Computed values

With r2SCAN ΔSCF on HSE06 geometries, we obtain for a Si atom (bonded to 1 H at 1.48 Å and 3 Si at 2.36 to 2.42 Å; 0.8 Å into the Si0.75Ge0.25 from the interface) in a stack of SiO2/Si0.75Ge0.25(001) strained to Si (remark: atoms' shifts narrowly missed their lab check; one small model of the interface; the alloy is an ordered stand-in; the frozen core made Si's shifts 12% too large in test molecules) a core-level Si 2p binding-energy shift (relative to the mean line inside the Si0.75Ge0.25) of 0.15 eV.
With r2SCAN meta-GGA, we obtain for manganese atom replacing ruthenium at the Σ3 [1-10](112) symmetric tilt grain boundary in RuAl of CsCl type (solute coverage of one atom per 0.87 nm²) (remark: not checked against measurements; the host has moments that may be an artifact) a Rice-Wang change in the work of separation per solute atom (negative if embrittling) (solute at its most stable site on either fracture surface) of -0.82 eV, a change in the work of separation per area (solute at its most stable site on either fracture surface) of -0.15 J/m² and a free-surface segregation energy from a substitutional site in bulk RuAl (negative if bound) (solute at its most stable site on either fracture surface) of -1.11 eV.
Calculations on the gas-phase dissociative ionization e⁻ + Nb(OEt) → Nb⁺ + OEt + 2 e⁻ with PBE0-D3(BJ)//ωB97X-D3(BJ) (remark: not checked against measurements; an atom's spin-orbit lowering may be too small; a structure keeps a stray imaginary mode) yield a thermochemical threshold energy at 0 K of 10.89 eV.
Calculations on [BF3(OH)]- (solvent: water) (tetrahedral, spin multiplicity 1) with B3LYP-D4/C-PCM with 12 explicit outer waters yield a mean bond length from B to F of 1.431 Å, a mean bond length from B to hydroxide of 1.424 Å, a number of hydrogen bonds donated to the outer waters of 1 and a number of hydrogen bonds accepted from the outer waters of 6.
Calculations on the reaction O-[C5H13O2Si]* + MoO2Cl2 → O-MoOCl2(O[C5H13O2Si])* at a full inhibitor layer of trimethoxy(propyl)silane (bound by Si(nPr)(OMe)3 + H* → SiC5H13O2* + CH4O; 2.0 per nm²) on amorphous TiO2 film surface with an areal OH density of 4.1/nm² (cell footprint 1.46 nm², gas pressure set to 10 Pa) with transition-state theory on r2SCAN+rVV10 (remark: not checked against measurements; an unconfirmed saddle; one patch of a glass that a learned potential made; the product can fall back, so it assumes a further step that takes 1 s; with estimated vibrations) yield a log10 of the net rate per site in s⁻¹, ignoring competing reactions (250 °C) of -8.6, a log10 of the net rate per site in s⁻¹, ignoring competing reactions (400 °C) of -9.8 and a log10 of the net rate per site in s⁻¹, ignoring competing reactions (550 °C) of -10.5.
With r2SCAN with HSE06 band edges, we obtain for Ru on Si's site in zinc-blende GeSi in F-43m (remark: a further charge may be stable; a charge may not be stable) a highest stable charge of 0.00 e and a lowest stable charge of -1 e.
Calculations on an In atom (with a share of the trapped electrons; neighbours O at 2.17, 2.19, 2.22 and 2.29 Å; nearest metal In at 2.97 Å; 3.59 Å from the defect) at interstitial H (charge -1; as a hydroxyl; nearest metals In at 2.4 Å, In at 2.6 Å, In at 2.7 Å, In at 2.8 Å and Ga at 3.1 Å) in amorphous In-Ga oxide (In:Ga = 2:1) with LAK ΔSCF on r2SCAN geometries (remark: not checked against measurements; a learned potential made the glass; metals trap two of the electrons, and in HSE06 such forms are almost never as stable as charge +1; without the cell's charged background, about 0.2 eV higher per unit of positive charge) yield a core-level In 3d binding-energy shift (relative to its element's mean in the defect-free film) of -0.35 eV.
Calculations on the cross-layer O_SV_S complex in suspended monolayer 2H-MoS2 with HSE06 hybrid DFT (remark: such sites, shapes and spins missed their lab check) yield a net spin moment (charge -1) of 1 μB, a distance from the O atom to its nearest neighbour, Mo (charge -1) of 2.03 Å and a Bader charge of the O atom (charge -1) of -1.11 e.
With PBEsol + non-self-consistent spin-orbit coupling on rescaled r2SCAN geometries, we obtain for a free-standing 0.6 nm diameter [110] nanowire of Mo in Im-3m (8 atoms per repeat, 300 K, current along the wire) (remark: not checked against measurements; functionals differ widely on its moments; the k-mesh may miscount a channel) a ballistic conductance (Fermi level shifted by -0.2 eV) of 3.89 G₀, a ballistic conductance (Fermi level shifted by -0.1 eV) of 3.94 G₀, a ballistic conductance (Fermi level shifted by +0.1 eV) of 2.73 G₀ and a ballistic conductance (Fermi level shifted by +0.2 eV) of 1.63 G₀.
With transition-state theory on rev-vdW-DF2//r2SCAN+rVV10, we obtain for the reaction ZrCp(NMe2)3 → Zr(C5H5)(NMe2)2* + NMe2* (ZrCp(NMe2)3 = (cyclopentadienyl)tris(dimethylamido)zirconium) on amorphous HfO2 film surface with an areal OH density of 6.7/nm² (cell footprint 1.19 nm², gas pressure set to 10 Pa) (remark: this method missed its lab check on sticking probabilities; a lower path may exist; includes a rearrangement of the surface; one patch of a glass that a learned potential made; the product can fall back, so it assumes a further step that takes 1 s; the saddle may be that of another motion; with estimated vibrations) a log10 of the net rate per site in s⁻¹, ignoring competing reactions (150 °C) of -17.8, a log10 of the net rate per site in s⁻¹, ignoring competing reactions (250 °C) of -18.0, a log10 of the net rate per site in s⁻¹, ignoring competing reactions (350 °C) of -18.0 and a log10 of the net rate per site in s⁻¹, ignoring competing reactions (450 °C) of -18.1.
With RPBE on r2SCAN geometries, we obtain for vacancy-mediated Ru diffusion in CNb in No. 225 (occupying the Nb lattice site, associated with a missing Nb atom) (remark: not checked against measurements; the ideal crystal is unstable in this method) a solute-vacancy binding energy (positive if they attract) of 0.20 eV.
With r2SCAN meta-GGA, we obtain for I_C in 4H-CSi (polytype 4H, h site of the C sublattice, defect charge +3) a distance from I to Si (the 3 nearest Si) of 2.40 Å, a stretching force constant between I and Si (the 3 nearest Si) of 10.1 eV/Å², a distance from I to Si (the 4th nearest Si) of 2.42 Å and a stretching force constant between I and Si (the 4th nearest Si) of 9.3 eV/Å².
Calculations on CH3C(CH)N adsorbed on Si-terminated Mo3Si(110) with RPBE//rev-vdW-DF2 (remark: the same calculation in rev-vdW-DF2 missed its lab check) yield a formation energy (against CH4(g), NH3(g) and H2(g)) of 3.69 eV.
Calculations on the band of the umbrella of SiH3 bonded to Si (mixed with the wag of SiH2 bonded to C and Si; one mode per cell) at the reacting site after the step Si2H6(g) → Si2H5* + H* (at the two atoms of one dimer (bare Si and bare C)) on clean Si(001)-2×1 (2.4 nm² cell) with DFT (PBEsol) (remark: the product may have lower forms) yield a harmonic wavenumber of 793 cm-1.
With r2SCAN+rVV10, we obtain for S substitutional at the Pt site of freestanding single-layer 1T-PtS2 (remark: such values missed their lab check) a transition level above valence band (0/-1) of 2.35 eV, a transition level below conduction band (0/-1) of -0.29 eV and a transition level relative to the vacuum level (0/-1) of -4.33 eV.
With DFT (PBEsol), we obtain for the band of the antisymmetric C-H stretch of CH3 bonded to Si (6 modes per cell) at the reacting site after the step Ge-H* + SiMe3(NMe2) → Ge-SiMe3* + HNMe2 on H–Ge(100)(2×1) with one Ge–H bond per dimer atom (lateral cell size 1.3 nm²) (remark: the product may have lower forms) a mean length of the stretching bonds of 1.104 Å.